DFT results

When a Si dangling bond (backed by three Si, a model of the Pb1 centre) with added OH near the interface of SiO₂ on a Si(001) substrate (0.7 Å into the Si from interface 2) is calculated with DFT-HSE06 (remark: one site in one model; the site was built around H, so may be tight; a lower structure may be missing; not checked against measurements), the passivation reaction energy (negative if exothermic) exchanging atoms with O2 molecules and H2 molecules (Fermi level at mid-gap of Si) is -4.23 eV and the energy change on passivation by H₂O, giving off 1/2 H₂, with the Fermi level at the centre of the silicon band gap (negative if energy is released) is -1.62 eV.